First-principles data

When Cs2KLi3Se3O12 [Imm2] is calculated with r2SCAN+D3(BJ)-ATM (remark: doubtful: the cell and its end members may not have kept one structure), the enthalpy of mixing ΔH_mix from the F-43m end members CsLiSeO4 and KLiSeO4 is 0.113 meV atom⁻¹.